* NaSi2BO6 (C2): r2SCAN, of the electrons alone, at long wavelengths refractive index 1.543, birefringence 0.004
* Br3CoCs (#194): PBEsol+U, of the electrons alone, at long wavelengths refractive index 1.956, birefringence 0.118
* B2LaO6Sc (#167): r2SCAN, of the electrons alone refractive index 1.863, birefringence 0.085
* SrLu2BeO5 (I4/mcm): r2SCAN, of the electrons alone refractive index 2.017, birefringence 0.076